Calculated properties

At the level of a mean-field microkinetic model on rev-vdW-DF2 (worse than guessing on published processes), thermal ALD of Ir on Ir(100) from Ir(MeCp)(chd), then N2H4 (doses: 10 Pa for 2 s then 100 Pa for 10 s, with 5 s purges, chd: 1,3-cyclohexadiene) (remark: this model missed its lab check; the precursor already loosens a ligand as it lands; the model has no sink for the precursor's carbon, so any that stays limits growth; self-limited growth) shows a net Ir growth per cycle (400 °C) of 2.6 atoms/nm².